Simulation summary

Calculations on a polar o-phase (Pca21) ZrO2 (010) film with 6 layers of metal ions and vacuum on both sides (polar axis c, with 1 × (3 O replaced by 2 N) on each face per 27 Å² cell) with r²SCAN+rVV10 (remark: not checked against measurements) yield an in-plane surface stress τ in the direction of the 5.08 Å cell vector (positive in tension) of -5.32 N/m, a surface stress perpendicular to the 5.08 Å cell edge (tensile positive) of -3.76 N/m and a shear surface stress abs(f12) (axis 1 along the 5.08 Å lattice vector) of 2.99 N/m.